First-principles data

[OFR2] Cs4TaV3N8 (P-4m2), on the lattice of Cs4TaNb3N8: electron band mass = 0.29 m0
[GLLB-SC] Sc2S2Se (#71), +4.5% [001]/[100] shear strain: electron band mass = 0.49 m0
[GGA-PBEsol] Ir5Ta4P5 (#82), under 4 GPa pressure (remark: doubtful): electron band mass = 0.49 m0
[r²SCAN] Al4SiO8 (#12), ε_biax = -3.6% in the (001) plane, all other strains zero: electron band mass = 0.44 m0
[r²SCAN+SOC] gamma-WO3: electron band mass = 0.48 m0 [observed: electron mass = 0.9 m_e (298 K, approximate value)]
[DFT-LDA] Ba2C3 (#58): electron band mass = 0.86 m0
[HSE] TiZr3O8 (#215), ε_biax = +2.4% in the (001) plane, all other strains zero (remark: doubtful: two programs disagree under PBEsol): electron band mass = 2.55 m0
[r²SCAN+rVV10] TaAlSn2O6 (#148): electron band mass = 1.09 m0
[HSE] CsPCl6 (F-43m): electron band mass = 0.90 m0
[r²SCAN+D3(BJ)] C7H7ClN2O (#2) (remark: doubtful): electron band mass = 2.40 m0
[GGA-PBEsol] Cd2Pb3S3Te2 (#160), -1.5% [1-100] uniaxial strain: electron band mass = 0.22 m0
[DFT-LDA] C7H4F2Se (#11) (remark: doubtful): electron band mass = 1.50 m0
[HSE06+D3] XeF2 (#139), +1.5% axial strain along [001] at fixed cross-section: electron band mass = 1.54 m0
[rev-vdW-DF2] PF3 (#173), under 4 GPa pressure: electron band mass = 1.68 m0
[DFT-LDA] Cu4CaSrO4 (#119), +4.5% [100]/[001] shear strain (remark: doubtful: the cells may differ in a second way, such as a distortion that only some of them made, so their differences needn't come from the stated change): electron band mass = 0.47 m0
[DFT-LDA] MgHgCdS3 (P3m1): electron band mass = 0.11 m0
[r²SCAN] AlIn2PAs2 (#6), +2% [001] uniaxial strain: electron band mass = 0.07 m0
[GGA-PBEsol] Y2TeO6 (I-42m): electron band mass = 0.64 m0
[r²SCAN] SnLiRbF6 (#149): electron band mass = 0.76 m0
[DFT-LDA] PSiF7 (#2) (remark: doubtful): electron band mass = 2.37 m0
[r²SCAN] SnMg2SiN4 (#121), under 1.5 GPa pressure: electron band mass = 0.26 m0
[HSE] ZnHg3Mg2S6 (#156), under 0.5 GPa pressure: electron band mass = 0.16 m0
[HSE06+D3] C3H9ClSi (#11), under 2 GPa pressure (remark: doubtful): electron band mass = 0.58 m0
[PBEsol+D3] CO2 phase III, under 4 GPa pressure: electron band mass = 1.24 m0